{"formula": "RbAmTe4", "sg": "P4/nbm", "xc": "r2SCAN+rVV10", "electrons per atom (filled shells, Rb 4p)": 6.0, "band centre from the Fermi level (filled shells, Rb 4p) [eV]": -11.32, "electrons per atom (filled shells, Am 6d)": 2.0, "electrons per atom (filled shells, Am 5f)": 6.6, "band centre from the Fermi level (filled shells, Am 5f) [eV]": -0.54, "electrons per atom (filled shells, Te 5s)": 1.8}